When ThOs2B2 [Fddd] is calculated with r²SCAN, the mean interband ε2 from 800 to 2500 nm is 19.
We ran r²SCAN on trigonal PtLi2K3F9 [P-3m1] and found that its energy of formation is -2.64 eV/atom.